DFT-LDA run on Ir3 Ni1 [Pm3̄m, #221] finished: lowest ω_opt(Γ) (< 0 if imaginary) = 91.34 cm-1
r2SCAN meta-GGA run on Hg1 Pb3 S1 Te3 [Amm2, #38] finished: mh* (harmonic average over directions) = 0.204 m_e
r2SCAN+rVV10 run on Cu1 Mg1 Ru1 Sn1 [F4̄3m, #216] finished: near-Fermi-level density of states (DOS, window half-width ≈ 0.2 eV) = 0.473 states/eV per atom, mean magnitude of the group velocity on the Fermi surface = 6.334 10⁵ m/s, free-carrier plasma energy averaged over all directions = 5.991 eV, direction-averaged ρλ = 9.730 10⁻¹⁶ Ω m²
r2SCAN meta-GGA run on As3 Ga1 In3 Sb1 [Amm2, #38], (100) biaxial strain, ε = +3.6% finished: cell volume per atom = 30 Å3/atom